Calculated properties

Task: estimate the r2SCAN meta-GGA result for a free-standing 1.08 nm thick (0001) film of Os (space group P63/mmc) (5 atomic layers, with 7.7 H atoms/nm² adsorbed in an ordered layer on the top face) (remark: not checked against measurements).
Answer: adsorption energy per H atom relative to ½ H₂ (negative = bound, no ZPE) -0.53 eV